First-principles data

- monoclinic HfO$_{2}$ in P2$_{1}$/c, substitutional Mo on the Hf site, charge -2, spin 1, about C1 symmetry, nucleus: O with 3 Hf at 2.07 to 2.12 Å, 2.65 Å from the atom with the most spin: r2SCAN on HSE06 geometries (remark: this charge is never the stable one; in a test radical the isotropic part was over 25% off the all-electron value) isotropic hyperfine parameter a for ¹⁷O -21.0 MHz, ¹⁷O dipolar hyperfine coupling T (A∥ = a$_{iso}$ + 2T) -3.02 MHz
- α-quartz SiO$_{2}$, Mg-vacancy pair ($\mathrm{Mg_{Si}}$–$\mathrm{Vac_{O}}$), charge +1, spin 1/2, about C1 symmetry, nucleus: O with 2 Si at 1.59 to 1.61 Å, 2.56 Å from the atom with the most spin: DD-PBE0 on HSE06 geometries (remark: HSE06, which gave the structure, may spread the hole too far) isotropic hyperfine parameter a for ¹⁷O -6.56 MHz, ¹⁷O dipolar hyperfine coupling T (A∥ = a$_{iso}$ + 2T) -4.56 MHz, electric quadrupole interaction constant eQV_zz/h of O-17 -5.19 MHz, Voronoi atomic spin population ρ 0.021 electrons
- α-Al$_{2}$O$_{3}$ in R$\bar{3}$c, substitutional La on the Al site, charge +1, spin 1/2, about C1 symmetry, nucleus: O with 4 Al at 1.84 to 1.99 Å, 2.75 Å from the atom with the most spin: r2SCAN on HSE06 geometries (remark: in a test radical the isotropic part was over 25% off the all-electron value) isotropic hyperfine parameter a for ¹⁷O -5.00 MHz, ¹⁷O dipolar hyperfine coupling T (A∥ = a$_{iso}$ + 2T) -5.15 MHz